Ga3As2Sb (#156), Bi incorporated on the Sb sublattice (BiSb) (site 1 of 2), substitution level 1/6 by PBE (remark: doubtful) -> theoretical energy separation between the highest filled and lowest empty states 0.000 eV